When the (11-20) surface of InGaNAs [P3m1] (5.6 Å film) is calculated with revPBE, the ionisation energy is 4.6 eV.
We ran rSCAN on the (0001) surface of hexagonal-diamond Ge [P63/mmc] (13.4 Å film, hydrogen-capped) and found that its ionisation energy is 4.5 eV.
We ran DFT (LDA) on a sheet of BiSbTe3 [R3m] (2 layers) (remark: doubtful) and found that its ionisation energy is 5.1 eV.
We ran DFT-PBEsol on the (11-20) surface of Mg2PCl [P-6m2] (slab thickness = 4.5 Å) and found that its ionisation energy is 5.3 eV.
We ran DFT-PBEsol on the (110) surface of BeTe (beryllium telluride) [F-43m] (slab thickness = 17.8 Å) and found that its ionisation energy is 5.2 eV.
We ran HSE06@PBE on the (001) surface of BiPO4 (bismuth phosphate) [Cmcm] (slab thickness = 14.4 Å) and found that its ionisation energy is 8.3 eV.
When the (110) surface of GaAs (gallium arsenide) (slab thickness = 8.0 Å) is calculated with DFT (LDA), the ionisation energy is 5.1 eV. Experimentally, it has an ionisation energy of 5.5 eV (zinc blende, single crystal, (110) face, cleaved in UHV).
When the (100) surface of RbC2N3 [Pbcm] (slab thickness = 8.6 Å) is calculated with DFT-PBEsol, the ionisation energy is 6.3 eV.
We ran DFT (LDA) on the (010) surface of Sc2InY2N5 [Immm] (slab thickness = 7.0 Å) and found that its ionisation energy is 4.1 eV.
We ran PBEsol+D3(BJ) on the (11-20) surface of SnSi2CGe2 [P3m1] (slab thickness = 3.8 Å) and found that its ionisation energy is 4.9 eV.
We ran r²SCAN+rVV10 on the (010) surface of Pb3S2Se [Immm] (slab thickness = 9.0 Å) and found that its ionisation energy is 4.6 eV.
When the (10-10) surface of 2H-zinc sulfide (slab thickness = 6.7 Å) is calculated with HSE06@PBE, the ionisation energy is 6.9 eV. As measured, ZnS (phase not stated) has an ionisation energy of 7.5 eV.
We ran DFT (r2SCAN) on the (110) surface of zinc-blende hafnium carbide (slab thickness = 7.1 Å) and found that its ionisation energy is 3.4 eV.
When a sheet of CuInTe2 [P-4m2] (5 layers) is calculated with PBE+D3(BJ), the ionisation energy is 4.3 eV.
When the (10-10) surface of 2H-gallium phosphide (slab thickness = 13.3 Å) is calculated with HSE06@PBE, the ionisation energy is 5.6 eV. Experiment gives GaP (F-43m) an ionisation energy of 5.83 eV (photothreshold).
We ran DFT-PBE on the (110) surface of YPbPSe [P4/mmm] (slab thickness = 11.8 Å) and found that its ionisation energy is 3.4 eV.
When the (11-20) surface of CdHg2Te3 [P3m1] (slab thickness = 6.9 Å) is calculated with DFT (r2SCAN), the ionisation energy is 5.2 eV.
When a two-dimensional crystal of BiSb3Te6 [Cm] (2 monolayers) is calculated with PBE+D3, the ionisation energy is 4.7 eV.
We ran HSE06@PBE on the (100) surface of GaAlAs2 [Pmn21] (slab thickness = 6.0 Å) and found that its ionisation energy is 5.6 eV.
When the (100) surface of SiGe [Pmma] (3.9 Å film, hydrogen-capped) is calculated with DFT-PBEsol, the ionisation energy is 5.0 eV.
When the (11-20) surface of 3R-YCuO2 (slab thickness = 5.3 Å) is calculated with revPBE, the ionisation energy is 3.3 eV.
When the (11-20) surface of Al3P2As [P3m1] (slab thickness = 7.9 Å) is calculated with DFT-PBE, the ionisation energy is 5.6 eV.
When the (010) surface of Cd2ZnSSe2 [Cm] (slab thickness = 8.4 Å) is calculated with RPBE, the ionisation energy is 5.8 eV.
When a sheet of InTe [P63/mmc] (1 layer) is calculated with DFT (LDA), the ionisation energy is 5.6 eV.
When the (010) surface of HfTiO4 (hafnium titanate) [P21/m] (slab thickness = 7.3 Å) is calculated with HSEsol (remark: doubtful: the cells may differ in a second way, such as a distortion that only some of them made, so their differences needn't come from the stated change), the ionisation energy is 8.5 eV.
We ran DFT-PBEsol on the (100) surface of LiGaO2 (lithium gallate) [Pna21] (slab thickness = 5.4 Å) and found that its ionisation energy is 6.0 eV.
We ran vdW-DF on a two-dimensional crystal of α-tin monoxide [P4/nmm] (3 monolayers) and found that its ionisation energy is 4.4 eV. In the lab, SnO (P4/nmm) shows an ionisation energy of 4.65 eV (film, p-type, measured in air, photoelectron spectroscopy in air).
When a two-dimensional crystal of HfZr2SnSe8 [C2/m] (2 monolayers) is calculated with PBE+D3(BJ), the ionisation energy is 5.6 eV.
We ran hybrid DFT (HSE06) on the (111) surface of CaF2 [Fm-3m] (15.6 Å film) and found that its ionisation energy is 9.7 eV. Measurements on CaF2 (Fm-3m) find an ionisation energy of 11.96 eV (printed as work function, Fermi energy plus half the gap).
When a sheet of Hf3Se5S [P31m] (2 layers) is calculated with rSCAN, the ionisation energy is 6.0 eV.
We ran HSE06@PBE on a sheet of H2P2ZrO6 [P-3m1] (2 layers) and found that its ionisation energy is 7.9 eV.
We ran DFT-PBE on a sheet of HfSn2S6 [C2/m] (1 layer) and found that its ionisation energy is 6.9 eV.